First-principles data

With B2GP-PLYP-D3(BJ)//ωB97X-D3(BJ), we obtain for the gas-phase dissociative electron attachment e⁻ + MoCl5(thf) → MoCl4(thf)⁻ + Cl (thf: tetrahydrofuran) (remark: not checked against measurements) a thermodynamic threshold (T = 0 K) of -0.48 eV.
Calculations on a Na atom occupying an In lattice site in tetragonal ordered In0.5Al0.5P (P-4m2) with r2SCAN with HSE06 band edges yield a (1-/2-) charge transition level above the VBM of 0.98 eV and a (1-/2-) charge transition level below the CBM of 1.29 eV.
Calculations on interstitial Zn in monoclinic BiSbTe3 (P2/m) (ordered phase of the alloy) with r2SCAN+rVV10 with HSE06 band edges (remark: a further charge may be stable; a lower state may be missing; this method missed its lab check) yield a highest stable charge state of 2 e and a q_min (lowest stable charge state) of 0.00 e.
With LAK on r2SCAN geometries, we obtain for an O atom (bonded to 4 In; 2.65 Å from the defect) at an O vacancy holding two H (charge 0; as two H on metals; the missing O was bonded to 4 In; nearest metals In at 2.2 Å, In at 2.2 Å, In at 2.2 Å, In at 2.4 Å and In at 3.7 Å) in a-In-Ga-O (cation ratio In:Ga = 3:1) (remark: such values missed their lab check; a learned potential made the glass) a ¹⁷O quadrupole coupling C_Q (eQV_zz/h) of 2.95 MHz.
With HSE, we obtain for H_i close to the Ge(110)–GeO2 boundary (5.6 Å from interface 2 in a-GeO2, bonded to 1 O for q = +1 and to 1 O for q = -1) (remark: one site in one model) a spin-only total magnetic moment of the supercell, charge state +1 of 0.00 Bohr magnetons, a nearest-neighbour distance of the H atom (H–O), q = +1 of 0.999 Å and an IAO-based partial atomic charge on H at total charge +1 of 0.41 e.
Calculations on an In atom (bonded to 5 O; 2.62 Å from the defect) at interstitial H (charge -1; as a hydroxyl; nearest metals Zn at 2.3 Å, Zn at 2.3 Å, Zn at 2.6 Å, In at 2.6 Å and In at 2.6 Å) in a-In-Zn-O (cation ratio In:Zn = 1:5) with LAK on r2SCAN geometries (remark: such values missed their lab check, which had only other elements; a learned potential made the glass; metals trap two of the electrons, and in HSE06 such forms are almost never as stable as charge +1) yield a QCC C_Q for In-115 of 295 MHz.
Calculations on a complex of a Zr atom occupying an Al lattice site and a Ti atom occupying an Al lattice site in wurtzite aluminum nitride (charge 0, spin 1, about Cs symmetry, nucleus: Al with 4 N at 1.88 to 1.91 Å, 3.02 Å from the atom with the most spin, mean of 2 alike) with HSE (remark: the ground state is unsure; the isotropic part lacks core polarization) yield a principal ²⁷Al hyperfine coupling of smallest magnitude of 4.62 MHz, an aluminum-27 A-tensor principal value ranked second by magnitude of 4.69 MHz and an aluminum-27 A-tensor principal value with the largest magnitude of 6.23 MHz.
With r2SCAN on HSE06 geometries, we obtain for a Hg atom occupying a Si lattice site in beta-silicon nitride (charge +1, spin 3/2, about C1 symmetry, nucleus: N with 2 Si at 1.71 to 1.73 Å and 1 Hg at 2.06 Å, 3.45 Å from the atom with the most spin) (remark: the ground state is unsure) a ¹⁴N NQCC of 1.99 MHz and an atomic spin population (Voronoi partitioning) of 0.495 electrons.